Calculated properties

Compound	System	Theory	Remark	EB(Rh 3d5/2) (EF = 0, calibrated to one experimental line) [eV]	ΔBE(Rh 3d5/2) vs. the substrate peak [eV]
clean Rh(111)	surface Rh atom (bonded to 9 Rh, and to O and C of the adsorbate; level with the adsorbate-free surface's top heavy atom; one of 2 alike) beside intact adsorbed dicobalt hexacarbonyl tert-butylacetylene, surface concentration Γ = 1.01 nm⁻²	PBEsol ΔSCF on r2SCAN+rVV10 geometries	its lab check passed, but had no case like this; at best metastable, as a reacted form is lower	306.99	-0.23